Calculated properties

rev-vdW-DF2 gives Pt₄TeSSe₆ (Pm) (remark: doubtful: it includes the strain energy of another functional's geometry) a ΔH_mix relative to Pt₂SSe₃ (P2/m) and Pt₂TeSe₃ (P2/m) of 4.645 meV/atom.